DFT results

trigonal NiBiTe [P3m1] by PBEsol+DMFT => largest screened d-shell local moment in the paramagnetic phase 0.046 Bohr magnetons, largest instantaneous d-shell magnetic moment 0.973 Bohr magnetons
rhombohedral perovskite lanthanum gallate, substitutional Mo on the Ga site, site fraction 1/8 by PBEsol+DMFT => largest screened d-shell local moment in the paramagnetic phase 2.654 Bohr magnetons, largest instantaneous d-shell magnetic moment 2.851 Bohr magnetons